{"formula": "monoclinic Th₄N₄ClF₃", "sg": "Cm", "xc": "r2SCAN+SOC", "remark": "doubtful: it includes the strain energy of another functional's geometry", "ThNF–ThNCl mixing energy (R3̄m endmembers as reference) [meV/atom]": 56.12}